{"formula": "Zr4SO3H4Br4", "sg": "R3m", "xc": "GW (G0W0 from r2SCAN)", "calculated band gap Eg [eV]": 4.34}
{"formula": "ordered NbW0.8Mo0.2", "sg": "P4/mmm", "case": "(110) surface plane, 4.5-Å-thick slab", "xc": "HSE06 hybrid DFT", "calculated band gap Eg [eV]": 0.00}
{"formula": "CaPb4Te2Se3", "sg": "Cm", "xc": "HSE06 hybrid DFT", "calculated band gap Eg [eV]": 1.40}
{"formula": "ordered PbSnS1.5Se0.5", "sg": "R-3m", "case": "(10-10) surface plane, 3.6-Å-thick slab", "xc": "HISS", "calculated band gap Eg [eV]": 0.88}
{"formula": "MnK2Cl4Br2", "sg": "I4/mmm", "xc": "HSE06 hybrid DFT", "calculated band gap Eg [eV]": 1.35}
{"formula": "Si2C3", "sg": "Cm", "xc": "HSE06 hybrid DFT", "calculated band gap Eg [eV]": 1.59}
{"formula": "Sb2S2Te", "sg": "R-3m", "xc": "r2SCAN+D3(BJ)", "calculated band gap Eg [eV]": 0.89}
{"formula": "La3PAs2", "sg": "Immm", "case": "(001) surface plane, 19.3-Å-thick slab", "xc": "HSE06 hybrid DFT", "calculated band gap Eg [eV]": 0.00}
{"formula": "CuThPO", "sg": "P4/nmm", "case": "(100) surface plane, 3.9-Å-thick slab", "xc": "HSE06 hybrid DFT", "calculated band gap Eg [eV]": 0.53}
{"formula": "In4RuLa", "sg": "Pmma", "case": "(001) surface plane, 14.8-Å-thick slab", "xc": "GGA-PBEsol", "calculated band gap Eg [eV]": 0.00}
{"formula": "Hf3Ti3In2", "sg": "Pmm2", "xc": "PBEsol+DMFT", "calculated band gap Eg [eV]": 0.00}
{"formula": "Cd3S2Te", "sg": "P63mc", "case": "(10-10) surface plane, 11.1-Å-thick slab", "xc": "DFT-LDA", "calculated band gap Eg [eV]": 0.60}
{"formula": "CdPb2I6", "sg": "P-31m", "xc": "HSE12", "calculated band gap Eg [eV]": 3.45}
{"formula": "LaCrF6", "sg": "Fm-3m", "case": "(001) surface, 12.6 Å film", "xc": "HSE12s", "calculated band gap Eg [eV]": 6.09}
{"formula": "AgCu5", "sg": "Cmmm", "case": "(010) surface, 5.5 Å film", "xc": "HSE06 hybrid DFT", "calculated band gap Eg [eV]": 0.00}
{"formula": "CuNiRu2", "sg": "P4/mmm", "case": "(110) surface plane, 7.2-Å-thick slab", "xc": "GGA-PBEsol", "calculated band gap Eg [eV]": 0.00}